HSE06 predicts that LiAu2SbS4 [I-4, no. 82] has an electron effective mass m* of 0.18 mₑ. PBEsol gives BaAg2Br8 [I422, no. 97] a softest optical mode frequency at q = 0 (negative if unstable) of 33.80 1/cm.